With GGA-PBEsol, we obtain for BiSbO4 (I41/a) an effective mass of electrons of 0.74 m_0. Calculations on LiHfIrGe (F-43m) (sheared by +3% between the [001] and [110] axes) with PET-MAD-S 1.6 (machine-learned potential) yield an E_strain of 3.572 meV/atom and a shearing stress of 2.549 GPa. Calculations on Ca2HfSnO6 (C2/m) with r2SCAN+rVV10 yield an effective mass of electrons of 0.55 m_0. With r²SCAN, we obtain for VMnGa (I4mm) (uniaxial strain ε = -1.5% along [001]) a lattice parameter a of 2.980 angstrom, a c-axis length of 8.392 angstrom, a mass per unit volume of 7.825 g/cc, a mean distance to the closest neighbouring atom of 2.460 angstrom, a shortest Ga–X distance (X in the first shell) of 2.575 angstrom and a largest Ga–ligand distance in the first coordination shell of 2.980 angstrom. Calculations on Ti6Zn2C (P-62m) with MACE-MPA-0 (machine-learned potential) yield an E_form of -0.24 eV per atom. Calculations on LiNbO3 (P4mm) with HSE yield a calculated smallest valence-to-conduction band gap at the same k-point of 4.150 eV. Measurements on LiNbO3 (R3c) find a smallest direct gap of 4.3 eV (single crystal, 298 K, direct transition). Calculations on Al4N3P (P-43m) (at a pressure of 4 GPa) with GGA-PBEsol yield a lowest optical-branch frequency at the BZ center (negative for an imaginary mode) of 235.6 cm-1, an average lattice thermal conductivity at 300 K of 72.70 W/(m·K) and a Tr(κL)/3 at 300 K with zero isotopic mass variance of 72.73 W/(m·K). With r2SCAN+rVV10, we obtain for Hf3MoSe5Te3 (P3m1) an E_form of -1.04 eV per atom. Calculations on LiGaSSe (I212121) (biaxially strained by -3% in the (010) plane, cell otherwise fixed) with HSE yield a lowest optical-branch frequency at the BZ center (negative for an imaginary mode) of 89.05 cm-1. Calculations on In3GaSe2S2 (R3m) (+2% biaxial strain in the (0001) plane, other dimensions held) with PBEsol+D3 yield an E_strain of 6.779 meV/atom and a mean in-plane normal stress in the tension-positive convention of 1.982 GPa. Calculations on CuGaCl4 (I-4) (ε_biax = +2% in the (001) plane) with r²SCAN yield a static relative permittivity of 4.8. With HSE, we obtain for MgSnZn2Te4 (C2/m) a K0 of 53 GPa. With DFT-LDA, we obtain for Sn4S7O (P1) an effective mass of electrons of 0.31 m_0. Calculations on YSi2NbO8 (I-4m2) with PET-OMat-S (machine-learned potential) yield a K0 of 192 GPa. With HSE, we obtain for Nb2CrFe (Fm-3m) a Poisson's ratio (Voigt–Reuss–Hill average) of 0.290, a polycrystalline longitudinal sound velocity of 6.650 km s⁻¹, an aggregate shear-wave velocity VS of 3.618 km s⁻¹ and a θD^el of 496.2 K. With r2SCAN+SOC, we obtain for Ir2CuZn4 (Cmmm) a density of states within about 0.2 eV of the Fermi energy of 0.252 states/eV per atom. Calculations on Nb4Co3Ir (I4/mmm) (-3% uniaxial strain along [110]) with r²SCAN (remark: without LO-TO splitting) yield a highest phonon wavenumber at q = 0 (without LO–TO splitting) of 276 cm-1. With PBEsol+DMFT, we obtain for MoMn2Al (Fm-3m) (ε_biax = -3% in the (001) plane) a calculated E_gap of 0.00 eV. With GAM, we obtain for Mo3WSe12 (R-3) an E_form of 0.19 eV per atom. Calculations on Zn2PdNi (P4/mmm) with HSE yield a lowest optical-branch frequency at the BZ center (negative for an imaginary mode) of 117.8 cm-1. Calculations on SrCaC4N4S4 (C2) with GGA-PBEsol yield a lowest optical-branch frequency at the BZ center (negative for an imaginary mode) of 50.52 cm-1, an orientationally averaged electronic relative permittivity εr,∞ of 3.735 and a mean long-wavelength refractive index of 1.933. With HSE, we obtain for β-PdCu (ε_biax = -1.5% in the (111) plane) a density of states within about 0.2 eV of the Fermi energy of 0.220 states/eV per atom, an average Fermi velocity of 8.885 10⁵ m/s, an E_strain of 6.280 meV/atom and a mean in-plane normal stress in the tension-positive convention of -5.041 GPa. Calculations on PdCu2In (P4/mmm) with vdW-DF3-opt1 yield a density of states within about 0.2 eV of the Fermi energy of 0.384 states/eV per atom and an average Fermi velocity of 7.342 10⁵ m/s. Calculations on CaZnAl (C2/m) with HSE yield a calculated E_gap of 0.00 eV.